K4IBrCl2F4 (Amm2)
functional: r²SCAN-L
remark: doubtful: it includes the strain energy of another functional's geometry
mixing enthalpy with respect to I4mm K2BrClF2 and I4mm K2IClF2: -0.670 meV atom⁻¹